lone Ru adatom on the Ir-alloyed Co(0001) surface, with Ir in 25% of top-layer sites / RPBE (remark: the added element's arrangement is assumed) / closest Co separation at the diffusion saddle point (lowest-barrier hop): 2.29 angstrom / adatom height at the transition state of the easiest hop, relative to the clean surface's outermost atom: 1.87 angstrom / Bader charge at the saddle point of the lowest-barrier hop: 0.05 e / absolute Hirshfeld spin moment of the adatom at the saddle point of the easiest hop: 2.01 μB